DFT results

Compound; System; Theory; Remark; Result
interstitial O near SiO2 on the (0001) and (000-1) faces of 4H-SiC; 0.4 Å into the amorphous SiO2 from interface 2, the C face, (000-1), of 4H-SiC against SiO2, bonded to 1 C + 1 Si at charge +1, bonded to 3 Si at charge -2; hybrid DFT (HSE06); "one site in one model; one charge is only metastable; this method missed its lab check"; "thermodynamic transition level ε(0/-1) relative to the valence band maximum of amorphous SiO2 6.08 eV; energy from the 0/-1 transition level up to the amorphous SiO2 CBM 1.39 eV; Et − Ev (0/-2), 4H-SiC 3.24 eV; EC − ε(0/-2) of 4H-SiC -0.11 eV; thermodynamic transition level ε(0/-2) relative to the valence band maximum of amorphous SiO2 5.57 eV; energy from the 0/-2 transition level up to the amorphous SiO2 CBM 1.90 eV"
Ga vacancy near the interface of SiO2 on polar GaN; interface 1: Ga-polar GaN(0001) against SiO2, site 3.3 Å into GaN with 4 N neighbours; hybrid DFT (HSE06); "one site in one model; the defect moves or rebonds away from this site; this method missed its lab check"; "thermodynamic transition level ε(+2/0) relative to the valence band maximum of amorphous SiO2 1.85 eV; energy from the +2/0 transition level up to the amorphous SiO2 CBM 5.63 eV"